compound  case  method  remark  result
transition structure for W(CH₃O)(OH)F₄ formation by gas-phase addition of CH₃OH to WOF₄  singlet path  ωB97X-V  -  H···O separation in the bond undergoing cleavage 1.25 Å; MBO(H–O) for the breaking bond 0.40; distance between the W and O atoms of the bond being made 2.04 Å; Mayer bond index for the forming W-O bond 0.73; distance between the H and O atoms of the bond being made 1.20 Å; Mayer bond index for the forming H-O bond 0.49
the transition state of the gas-phase silylation Ir(acac)(CO)2 + SiH2Cl2 → Ir(SiHCl2)(CO)2 + Hacac  singlet path, step 1 of 2; Hacac: acetylacetone (enol), acac: acetylacetonate  ωB97X-D3(BJ)  -  d(H–O) for the bond formed by the reaction 2.46 Å; Mayer bond order of the new H–O bond made by the reaction 0.00
transition state of the gas-phase reaction MoOCl4 + C6H5OH → Mo(OC6H5)(OH)Cl4  singlet path; second reactant: a molecular model of a phenolic hydroxyl; surface modeled: an oxidised carbon mask, or a resist  ωB97X-D3(BJ)  -  H···O separation in the bond undergoing cleavage 1.32 Å; MBO(H–O) for the breaking bond 0.30; distance between the Mo and O atoms of the bond being made 2.10 Å; Mayer bond index for the forming Mo-O bond 0.63; distance between the H and O atoms of the bond being made 1.13 Å; Mayer bond index for the forming H-O bond 0.59
transition structure for Ru(OH)₂F₄ formation by gas-phase addition of H₂O to RuOF₄  triplet path  ωB97X-D3(BJ)  spin-contaminated  H···O separation in the bond undergoing cleavage 1.32 Å; MBO(H–O) for the breaking bond 0.36; distance between the Ru and O atoms of the bond being made 1.98 Å; Mayer bond index for the forming Ru-O bond 0.77; distance between the H and O atoms of the bond being made 1.17 Å; Mayer bond index for the forming H-O bond 0.57
reactant complex of the gas-phase reaction Mo(MeCp)(CO)(NO) + Si(OH)2(OSiH3)2 → MoH(OSi(OH)(OSiH3)2)(MeCp)(CO)(NO)  singlet; second reactant: a molecular model of a geminal silanol; surface modeled: silica  ωB97X-D3(BJ)  -  d(H–O) for the bond broken by the reaction 0.96 Å; MBO of the H–O bond that breaks in the reaction 0.93; d(Mo–H) for the bond formed by the reaction 4.64 Å; Mayer bond order of the new Mo–H bond made by the reaction 0.00; d(Mo–O) for the bond formed by the reaction 4.26 Å; Mayer bond order of the new Mo–O bond made by the reaction 0.00
transition state of the gas-phase reaction CoCp(CO) + SiF(OH)(OSiH3)2 → CoH(OSiF(OSiH3)2)Cp(CO)  triplet path; second reactant: a molecular model of a silanol beside a fluoride; surface modeled: silica  ωB97X-D3(BJ)  -  H···O separation in the bond undergoing cleavage 1.55 Å; MBO(H–O) for the breaking bond 0.13; distance between the Co and H atoms of the bond being made 1.48 Å; Mayer bond index for the forming Co-H bond 0.65; distance between the Co and O atoms of the bond being made 1.97 Å; Mayer bond index for the forming Co-O bond 0.54
transition state of the gas-phase silylation Al(CH3CH(CH3)O)(CH3)2 + SiH4 → Al(SiH3)(CH3)2 + CH3CH(CH3)OH  singlet path  ωB97X-D3(BJ)  -  distance between the H and O atoms of the bond being made 1.24 Å; Mayer bond index for the forming H-O bond 0.39
transition structure for MoO(CH₃O)(OH)Br₂ formation by gas-phase addition of CH₃OH to MoO₂Br₂  singlet path  ωB97X-D3(BJ)  -  H···O separation in the bond undergoing cleavage 1.26 Å; MBO(H–O) for the breaking bond 0.37; distance between the Mo and O atoms of the bond being made 2.09 Å; Mayer bond index for the forming Mo-O bond 0.58; distance between the H and O atoms of the bond being made 1.17 Å; Mayer bond index for the forming H-O bond 0.53
gas-phase reaction H2O + cyclo[OSiH2OSiH2] → HOSiH2OSiH2OH  second reactant: a molecular model of a siloxane ring of two Si; surface modeled: silica  ωB97X-D3(BJ)  -  hydrogen–oxygen distance across the broken bond in the product 3.76 Å; BO_Mayer(H–O) of the broken bond in the product 0.00; new H–O bond length in the product 0.96 Å; MBO(H–O) for the new bond in the product 0.94; new Si–O bond length in the product 1.64 Å; MBO(Si–O) for the new bond in the product 1.21
transition state of the gas-phase reaction Mo(CO)5 + Si(OH)(CH3)(OSiH3)2 → MoH(OSi(CH3)(OSiH3)2)(CO)5  singlet path; second reactant: a molecular model of a silanol beside a methyl; surface modeled: a low-k organosilicate  ωB97X-D3(BJ)  -  H···O separation in the bond undergoing cleavage 1.53 Å; MBO(H–O) for the breaking bond 0.19; distance between the Mo and H atoms of the bond being made 1.71 Å; Mayer bond index for the forming Mo-H bond 0.50; distance between the Mo and O atoms of the bond being made 2.20 Å; Mayer bond index for the forming Mo-O bond 0.44
transition state of the gas-phase reaction MoOF4 + HOSiH2OSiH2OH → Mo(OSiH2OSiH2OH)(OH)F4  singlet path; path: proton relay through the neighboring OH; second reactant: a molecular model of a pair of neighbouring silanols; surface modeled: silica  ωB97X-D3(BJ)  -  H-O distance (shorter forming bond) 1.00 Å; H-O Mayer bond order (shorter forming bond) 0.86; H-O distance (longer forming bond) 1.39 Å; H-O Mayer bond order (longer forming bond) 0.28
transition state of the gas-phase silylation Cu(dmap)2 + SiH4 → Cu(SiH3)(dmap) + Hdmap  doublet path; Hdmap: 1-dimethylamino-2-propanol, dmap: 1-dimethylamino-2-propoxide  ωB97X-D3(BJ)  -  distance between the H and O atoms of the bond being made 1.16 Å; Mayer bond index for the forming H-O bond 0.47
reactant complex (RC) for the addition reaction WOCl₄ + H₂O → W(OH)₂Cl₄ in the gas phase  singlet  ωB97X-D3(BJ)  -  d(H–O) for the bond broken by the reaction 0.97 Å; MBO of the H–O bond that breaks in the reaction 0.95; d(W–O) for the bond formed by the reaction 2.41 Å; Mayer bond order of the new W–O bond made by the reaction 0.28; d(H–O) for the bond formed by the reaction 4.51 Å; Mayer bond order of the new H–O bond made by the reaction 0.00
transition state of the gas-phase reaction MoCp2 + SiH3OH → MoH(OSiH3)Cp2  triplet path; second reactant: a molecular model of a lone silanol, in its smallest model; surface modeled: silica  ωB97X-D3(BJ)  -  H···O separation in the bond undergoing cleavage 1.61 Å; MBO(H–O) for the breaking bond 0.12; distance between the Mo and H atoms of the bond being made 1.69 Å; Mayer bond index for the forming Mo-H bond 0.68; distance between the Mo and O atoms of the bond being made 2.68 Å; Mayer bond index for the forming Mo-O bond 0.25
the transition state of the gas-phase reaction MoOF4 + SiH3OH → Mo(OSiH3)(OH)F4  singlet path; second reactant: a molecular model of a lone silanol, in its smallest model; surface modeled: silica  ωB97X-V  -  H···O separation in the bond undergoing cleavage 1.30 Å; MBO(H–O) for the breaking bond 0.32; distance between the Mo and O atoms of the bond being made 2.05 Å; Mayer bond index for the forming Mo-O bond 0.66; distance between the H and O atoms of the bond being made 1.15 Å; Mayer bond index for the forming H-O bond 0.56
gas-phase reaction CH3CH2SH + Si(OCH3)(OSiH3)3 → CH3OH + Si(OSiH3)3(SCH2CH3)  second reactant: a molecular model of a methoxy group; surface modeled: silica  ωB97X-D3(BJ)  -  r(H–O) for the bond formed in the first product 0.96 Å; Mayer's bond order for the new hydrogen-oxygen bond in the first-listed product 0.98; new Si–S bond length in the second product 2.11 Å; Si–S Mayer bond order in the second product (new bond) 1.16; Si Hirshfeld charge (reaction site, product 2) 0.52 e
product complex of the gas-phase protolysis Ir(acac)(CO)2 + N2H4 → Ir(NH2NH)(CO)2 + Hacac  singlet; Hacac: acetylacetone (enol), acac: acetylacetonate  ωB97X-D3(BJ)  -  d(H–O) for the bond formed by the reaction 1.01 Å; Mayer bond order of the new H–O bond made by the reaction 0.85
gas-phase reaction MoOCl4 + Si(OH)(CH3)(OSiH3)2 → Mo(OSi(CH3)(OSiH3)2)(OH)Cl4  second reactant: a molecular model of a silanol beside a methyl; surface modeled: a low-k organosilicate  ωB97X-D3(BJ)  -  hydrogen–oxygen distance across the broken bond in the product 3.62 Å; BO_Mayer(H–O) of the broken bond in the product 0.00; new Mo–O bond length in the product 1.78 Å; MBO(Mo–O) for the new bond in the product 1.17; new H–O bond length in the product 0.97 Å; MBO(H–O) for the new bond in the product 0.91
reactant complex (RC) for the addition reaction MoO₂Br₂ + H₂O → MoO(OH)₂Br₂ in the gas phase  singlet  ωB97X-D3(BJ)  -  d(H–O) for the bond broken by the reaction 0.97 Å; MBO of the H–O bond that breaks in the reaction 0.96; d(Mo–O) for the bond formed by the reaction 2.40 Å; Mayer bond order of the new Mo–O bond made by the reaction 0.24; d(H–O) for the bond formed by the reaction 3.53 Å; Mayer bond order of the new H–O bond made by the reaction 0.00
gas-phase reaction Ru(tmm)(CO)2 + Si(OH)(CH3)(OSiH3)2 → RuH(OSi(CH3)(OSiH3)2)(tmm)(CO)2  second reactant: a molecular model of a silanol beside a methyl; surface modeled: a low-k organosilicate; tmm: trimethylenemethane  ωB97X-D3(BJ)  a species has a lower, rearranged form; a species is a high-lying triplet, not what would really form  hydrogen–oxygen distance across the broken bond in the product 2.89 Å; BO_Mayer(H–O) of the broken bond in the product 0.00; new Ru–H bond length in the product 1.59 Å; MBO(Ru–H) for the new bond in the product 0.86; new Ru–O bond length in the product 2.01 Å; MBO(Ru–O) for the new bond in the product 0.60
transition state of the gas-phase reaction Ru(C2H5)Cp(CO) + C6H5OH → RuH(OC6H5)(C2H5)Cp(CO)  singlet path; second reactant: a molecular model of a phenolic hydroxyl; surface modeled: an oxidised carbon mask, or a resist  ωB97X-D3(BJ)  -  H···O separation in the bond undergoing cleavage 1.46 Å; MBO(H–O) for the breaking bond 0.24; distance between the Ru and H atoms of the bond being made 1.59 Å; Mayer bond index for the forming Ru-H bond 0.63; distance between the Ru and O atoms of the bond being made 2.14 Å; Mayer bond index for the forming Ru-O bond 0.45
product complex of the gas-phase reaction Hf(CH3O)3Cp + SiH3OH → Hf(OSiH3)(CH3O)2Cp + CH3OH  singlet; second reactant: a molecular model of a lone silanol, in its smallest model; surface modeled: silica  ωB97X-D3(BJ)  -  d(H–O) for the bond formed by the reaction 0.98 Å; Mayer bond order of the new H–O bond made by the reaction 0.90
the gas-phase reaction CH3C(O)OH + SiH(NH2)3 → H2 + Si(NH2)3(OC(O)(CH3))  second reactant: a molecular model of a hydride on nitride; surface modeled: silicon nitride  ωB97X-D3(BJ)  -  H–O interatomic distance for the bond that reacts in the first reactant 0.97 Å; Mayer bond order of the first reactant's reacting hydrogen–oxygen bond 0.95; internuclear distance of the reacting Si–H bond in the second reactant 1.49 Å; Mayer bond order (MBO) of the reactive Si–H bond in the second reactant 0.95; Hirshfeld charge on Si in the second reactant 0.42 e